| Crystal | Symmetry | System | Functional | Remark | Result | expt. |
|---|---|---|---|---|---|---|
| Co2Si3 | P-4c2 | - | DFT (PBEsol) | - | ρ 5.667 g/cm³; nearest-neighbor distance averaged over all atoms 2.220 Å; cell length a 5.340 Å; unit-cell edge length c 8.309 Å; mean first-shell distance at the Si site 2.305 Å | - |
| ordered Ga0.2Al0.8As0.4Sb0.6 | I-4m2 | -1.5% biaxial strain parallel to (001) | DFT (r2SCAN) | - | average volume per atom 26 Å^3/atom | - |
| TiNiGe4 | F222 | - | hybrid DFT (HSE06) | - | calculated VBM–CBM gap 0.0 eV | - |
| AgI4 | C2/m | - | SCAN+rVV10 | - | calculated VBM–CBM gap 0.0 eV | - |
| δ′-NbN | P63/mmc | at 1.5 GPa, started as NiAs type | RPA@r2SCAN | - | H − H(P63/mmc) -31.11 meV/atom | - |
| SrMgSCl2 | P2/m | - | hybrid DFT (HSE06) | - | calculated minimum direct band gap 4.170 eV; directionally averaged hole effective mass (harmonic mean) 0.952 m₀ | - |
| ordered WSe1.25Te0.75 | Cm | uniaxial [010] strain of +1.2% | rev-vdW-DF2 | - | average volume per atom 23 Å^3/atom | - |
| Sn2TeSe6 | P-31m | in the Sn2TeS6 lattice | DFT-LDA | - | DOS near E_F (about ±0.2 eV) 0.090 states/eV per atom | - |
| MgAu2CoC | P4/mmm | - | hybrid DFT (HSE06) | doubtful: the run may have ended in a false, metastable or unconverged electronic or spin state; without LO-TO splitting | highest Γ-point phonon frequency 661 1/cm | - |
| β-lithium nitride | - | +1.5% [11-20]/[1-100] shear strain | HSE06+BSE | - | BSE refractive index at 589 nm 2.579 | unstrained Li3N (P6/mmm): refractive index 2.12 (at 589 nm, only one index listed) |
| KBaSb | P-62m | - | PET-OMat-S (machine-learned potential) | - | average volume per atom 42 Å^3/atom | - |
| Au2In2SnSb | R3m | - | optB86b-vdW | - | average volume per atom 25 Å^3/atom | - |
| BaSrSnO4 | Cmcm | - | DFT (PBEsol) | doubtful | directionally averaged hole effective mass (harmonic mean) 1.383 m₀ | - |
| SrAsH | R3m | -0.75% biaxial strain in the (0001) plane | HSE06+BSE | - | median photon energy of the optical transitions 3.912 eV | - |
| TiNi5 | Cmmm | - | hybrid DFT (HSE06) | - | Debye characteristic temperature from elastic data 485.7 K | - |
| CuCd2ScTe4 | Aem2 | - | PET-OMAD-S (machine-learned potential) | - | E_form -0.5 eV per atom | - |
| Ti5Li3 | P4/mmm | - | DFT (PBEsol) | - | ρ 3.102 g/cm³; nearest-neighbor distance averaged over all atoms 2.693 Å; cell length a 2.693 Å; unit-cell edge length c 19.20 Å; mean bond length between the Li site and its 12 nearest neighbours 3.019 Å | - |
| Sr2PdAl | R3m | - | PET-OMat-S (machine-learned potential) | - | average volume per atom 35 Å^3/atom | - |
| ordered GaTe0.5S0.5 | P4/mmm | - | DFT (PBEsol) | - | average volume per atom 21 Å^3/atom | - |
| CdLa2MnO6 | R3 | R3 configuration, 43% heteroatomic pairs | r2SCAN+rVV10 | - | max. atomic spin moment m_s 2.649 μB | - |
| La2CoIr3B4C2 | C222 | - | DFT (r2SCAN) | - | average volume per atom 13 Å^3/atom | - |
| LaClAt2 | R3m | +1% biaxial strain in the (0001) plane | HSE06+D3 | - | calculated minimum direct band gap 2.958 eV; directionally averaged hole effective mass (harmonic mean) 0.529 m₀ | - |
| YMn2Co2 | I4/mmm | +1% biaxial strain parallel to (110) | MACE-MPA-0 (machine-learned potential) | - | strain energy per atom 1.664 meV/atom; average in-plane stress (tensile positive) 1.722 GPa | - |
| MoO2 (molybdenum dioxide) | Fm-3m | - | DFT (PBEsol) | - | max. atomic spin moment m_s 1.784 μB; energy difference ΔE with respect to the Pa-3 phase -15.01 meV/atom | - |
| MnPt7 | Cmmm | - | optPBE-vdW | - | total magnetic moment per atom 0.5 μ_B/atom | - |
| Ir3Au | I4/mmm | - | DFT-LDA | doubtful: it includes the strain energy of another functional's geometry | E_form 0.4 eV per atom | - |
| Mg4CdZnS6 | P2/m | under 8 GPa | DFT (r2SCAN) | - | average volume per atom 16 Å^3/atom | - |
| Ti4CoAu3 | P4/mmm | - | MACE-MPA-0 (machine-learned potential) | - | isotropic shear modulus μ (Hill approximation) 32.53 GPa; Young's modulus (Voigt–Reuss–Hill average) 90.23 GPa; elastic stiffness coefficient c11 158.6 GPa; elastic stiffness coefficient c12 103.4 GPa; elastic stiffness coefficient c13 128.6 GPa; elastic stiffness coefficient c33 176.8 GPa | - |
| zinc-blende Si0.5Sn0.5 | - | +1.5% biaxial strain parallel to (111) | GFN1-xTB (tight binding) | - | strain energy per atom 4.099 meV/atom; average in-plane stress (tensile positive) 1.646 GPa | - |
| HfMnCoPt | Pmmm | - | DFT (PBEsol) | - | bulk modulus K 193 GPa | - |
| C10H6In2F4N4 | C2/m | - | r2SCAN+D3(BJ) | - | average volume per atom 12 Å^3/atom | - |
| RbCrSnSe4 | P1 | P1 configuration, 56% heteroatomic pairs | MGGAC | - | total magnetic moment per atom 0.4 μ_B/atom | - |